DFT results

compound  case  functional  average lattice thermal conductivity at 300 K from the Boltzmann transport equation (HSE06) [W/m-K]  phonon thermal conductivity κph in the direction where it is lowest, from the Boltzmann equation with HSE06 at 300 K [W/m-K]  ratio of κL along the most conductive direction to that along the least conductive at 300 K (Boltzmann transport, HSE06)  HSE06-BTE average phonon linewidth normalized by frequency at 300 K [%]  off-diagonal fraction κOD/κL at 300 K from phonon Boltzmann transport at the HSE06 level [%]
zinc-blende BeTe  temperature: 300  Boltzmann equation in the hybrid HSE06  87.15  87.15  1.00  0.18  0.24